Simulation summary

When SrGe6N8 (space group Imm2) is calculated with AFQMC on cohesion (with the RPA's size correction), the AFQMC cohesive energy is 4.64 eV atom⁻¹ and the correlation share of E_coh is 49.2 %.

We ran the RPA on a second structure type (on r2SCAN's orbitals) on LaNiSb (space group F-43m) and found that its relative energy ΔE of the ZrBeSi structure type (RPA) is -21 meV/atom.

When Cs2Pd3 (space group R-3m) is calculated with r²SCAN, the elastic shear modulus is 11 GPa and the Young modulus is 27 GPa.

When Mn2Fe3Ga3 (space group No. 8) (double counting: fixed, bands: pbesol, kelvin: 600) is calculated with PBEsol+DMFT at 600 K with a fixed double counting, paramagnetic, the calculated paramagnetic-phase band gap from dynamical mean-field theory is 0.0 eV, the largest long-lived local moment of the paramagnet along a single axis from dynamical mean-field theory is 3.12 Bohr magnetons and the largest single-axis instantaneous local moment from dynamical mean-field theory is 3.39 Bohr magnetons.

When elpasolite cesium sodium yttrium fluoride is calculated with r2SCAN+rVV10, the net magnetization is 0.0 μB per atom.

We ran r²SCAN on La3RuIn (space group No. 194) and found that its net magnetization is 0.0 μB per atom.

We ran r²SCAN on the (1 1 -1) facet of pseudowollastonite-type strontium metasilicate and found that its surface formation energy is 0.8 J m⁻².

When Ca5V3O12 (space group No. 62) is calculated with r2SCAN+U (remark: the magnetic order is undecided), the largest atomic magnetic moment is 0.38 Bohr magnetons, the μ_0M is 0.04 T, the modulus of the electron spin polarization P(E_F) is 100 % and the energy advantage of parallel spin alignment over the best alternative arrangement is 0.0 meV per magnetic atom.

When Ti4Al3 (space group No. 191) is calculated with the RPA on formation and cohesion (on r2SCAN's orbitals) (remark: from hcp Ti), the random-phase-approximation (RPA) formation energy is -0.345 eV atom⁻¹.

We ran r²SCAN on lithium zinc thiophosphate (LiZnPS4) (space group No. 82) and found that its heat of formation is -0.8 eV atom⁻¹.

When Rb2Cd3SnAs4 (space group Cm) is calculated with r2SCAN+rVV10, the heat of formation is -0.4 eV atom⁻¹.

When PtCrO4 (space group I41md) is calculated with HSE06, the average volume per atom is 10 A^3/atom.